Computed values

When In₉AuNi₅ (space group #157) is calculated with PET-OMat-S (machine-learned potential) (remark: without LO-TO splitting), the maximum zone-center phonon frequency (no LO-TO splitting) is 214 cm^-1.
We ran SevenNet-0 (machine-learned potential) on Cr₂Na₂O₇ (space group #12) (remark: without LO-TO splitting) and found that its maximum zone-center phonon frequency (no LO-TO splitting) is 958 cm^-1.
We ran SevenNet-0 (machine-learned potential) on NbTi₂ZrN₄ (space group #160) (remark: without LO-TO splitting) and found that its maximum zone-center phonon frequency (no LO-TO splitting) is 560 cm^-1.
We ran PET-OMat-S (machine-learned potential) on Ni₂PtRh₂Fe₃ (space group #8) (remark: without LO-TO splitting) and found that its maximum zone-center phonon frequency (no LO-TO splitting) is 263 cm^-1.
When Cu₃PtNi₃ (space group #160) is calculated with EAM (force field) (remark: without LO-TO splitting), the maximum zone-center phonon frequency (no LO-TO splitting) is 292 cm^-1.
We ran GGA-PBEsol on RuMn₄Ge (space group #65) (remark: doubtful; without LO-TO splitting) and found that its maximum zone-center phonon frequency (no LO-TO splitting) is 283 cm^-1.
We ran PET-OMat-S (machine-learned potential) on RuCuCo2Al4 (space group I4/mmm) (remark: without LO-TO splitting) and found that its maximum zone-center phonon frequency (no LO-TO splitting) is 374 cm^-1.
We ran MACE-MPA-0 (machine-learned potential) on In₂Cu₉Ge (space group #123) (remark: without LO-TO splitting) and found that its maximum zone-center phonon frequency (no LO-TO splitting) is 196 cm^-1.
We ran SevenNet-0 (machine-learned potential) on BiCu₂LaO₂Se₂ (space group #35) (remark: without LO-TO splitting) and found that its maximum zone-center phonon frequency (no LO-TO splitting) is 464 cm^-1.
We ran MACE-MPA-0 (machine-learned potential) on Fe4Pd4Ni (space group I4/mmm) (remark: without LO-TO splitting) and found that its maximum zone-center phonon frequency (no LO-TO splitting) is 218 cm^-1.
When WLi₆O₆ (space group #148) is calculated with GGA-PBEsol (remark: without LO-TO splitting), the maximum zone-center phonon frequency (no LO-TO splitting) is 776 cm^-1.
We ran GGA-PBEsol on AuLiSr₂O₄ (space group #123) (remark: without LO-TO splitting) and found that its maximum zone-center phonon frequency (no LO-TO splitting) is 626 cm^-1.
We ran GFN1-xTB (tight binding) on SnGe₁₁ (space group #21) (remark: without LO-TO splitting) and found that its maximum zone-center phonon frequency (no LO-TO splitting) is 232 cm^-1.
When Nb₅Ta₄ (space group #164) is calculated with GGA-PBEsol (remark: without LO-TO splitting), the maximum zone-center phonon frequency (no LO-TO splitting) is 202 cm^-1.
We ran optPBE-vdW on SnRuLa₃ (space group #221) (remark: without LO-TO splitting) and found that its maximum zone-center phonon frequency (no LO-TO splitting) is 126 cm^-1.
When C₂H₆Zn (space group #14) (at p = 6 GPa) is calculated with HSE06+D3 (remark: without LO-TO splitting), the maximum zone-center phonon frequency (no LO-TO splitting) is 3188 cm^-1.
When TiMnLaSi₂ (space group #119) is calculated with MACE-MPA-0 (machine-learned potential) (remark: without LO-TO splitting), the maximum zone-center phonon frequency (no LO-TO splitting) is 306 cm^-1.
We ran EAM (force field) on Ni₂Pt₃Co₂ (space group #160) (remark: without LO-TO splitting) and found that its maximum zone-center phonon frequency (no LO-TO splitting) is 294 cm^-1.
We ran PET-OMat-S (machine-learned potential) on Al₄Ni₂CoRh (space group #38) (remark: without LO-TO splitting) and found that its maximum zone-center phonon frequency (no LO-TO splitting) is 388 cm^-1.
When GaInAs₂ (space group #156) is calculated with r²SCAN (remark: without LO-TO splitting), the maximum zone-center phonon frequency (no LO-TO splitting) is 246 cm^-1.
When Ba3CaSn2O8 (space group P-3m1) is calculated with MACE-MPA-0 (machine-learned potential) (remark: without LO-TO splitting), the maximum zone-center phonon frequency (no LO-TO splitting) is 719 cm^-1.
When MoHfBa₂O₆ (space group #225) is calculated with SevenNet-0 (machine-learned potential) (remark: without LO-TO splitting), the maximum zone-center phonon frequency (no LO-TO splitting) is 736 cm^-1.
When C4H3N3 (space group Pc) (at 1.5 GPa) is calculated with HSE06+D3(BJ) (remark: without LO-TO splitting), the maximum zone-center phonon frequency (no LO-TO splitting) is 3305 cm^-1.
We ran SevenNet-l3i5 (machine-learned potential) on In₂BaB₂O₇ (space group #63) (remark: without LO-TO splitting) and found that its maximum zone-center phonon frequency (no LO-TO splitting) is 1281 cm^-1.